First-principles data

rock salt GaN with Li on 8.33% of the cation sites and Zr on 16.7% of the cation sites, stress-free, one quasi-random Ga36Zr8Li4N48 cell
functional: r2SCAN+rVV10
effective coordination number around Ga: 5.6
average bond length l_av of Ga: 2.108 angstrom
effective coordination number around Li: 5.7
average bond length l_av of Li: 2.237 angstrom
effective coordination number around Zr: 5.8
average bond length l_av of Zr: 2.182 angstrom